- freestanding (001)-oriented ZrO$_{2}$ thin film 6 cation layers thick, cut from the ferroelectric orthorhombic Pca2_1 phase, polar axis c, with 4 H2O taken up on each face and 1 × (H⁺ taken off on the positive face and H⁺ added on the negative face) per 27 Å² cell: r²SCAN+rVV10 (remark: not checked against measurements) mean Bader charge of H2O bound to no cations (at the polarization's negative face) 0.01 e, mean metal–H$_{2}$O distance for H$_{2}$O bonded to 1 metal atom at the negative polar face 2.30 angstrom, ⟨q$_{Bader}$⟩ for H$_{2}$O coordinated by 1 cation on the negative polar face -0.03 e
- freestanding (101)-oriented HfO$_{2}$ thin film 8 cation layers thick, cut from the ferroelectric orthorhombic Pca2_1 phase, polar axis c, with 5 H2O taken up on each face per 36 Å² cell: r²SCAN+rVV10 (remark: not checked against measurements; it may have no barrier to the lower form; only metastable) mean Bader charge of H2O bound to no cations (at the polarization's negative face) 0.01 e, mean metal–H$_{2}$O distance for H$_{2}$O bonded to 1 metal atom at the negative polar face 2.21 angstrom, ⟨q$_{Bader}$⟩ for H$_{2}$O coordinated by 1 cation on the negative polar face -0.02 e
- freestanding (011)-oriented Hf$_{0.5}$Zr$_{0.5}$O$_{2}$ thin film 6 cation layers thick, cut from the ferroelectric orthorhombic Pca2_1 phase, polar axis c, Hf and Zr in alternate planes, with 3 H2O taken up on each face and 1 × (H⁺ taken off on the positive face and H⁺ added on the negative face) per 37 Å² cell: r²SCAN+rVV10 (remark: not checked against measurements) mean Bader charge of H2O bound to no cations (at the polarization's negative face) 0.00 e, mean metal–H$_{2}$O distance for H$_{2}$O bonded to 1 metal atom at the negative polar face 2.28 angstrom, ⟨q$_{Bader}$⟩ for H$_{2}$O coordinated by 1 cation on the negative polar face 0.01 e